DFT results

Calculations on CsGaO6Se2 (C2/m, no. 12) with HSE06 yield a computed minimum direct band gap of 5.79 eV and a computed Eg (with SOC) of 5.79 eV. With r²SCAN+rVV10, we obtain for C20H28S4 (P-1, no. 2) a computed minimum direct band gap of 1.43 eV.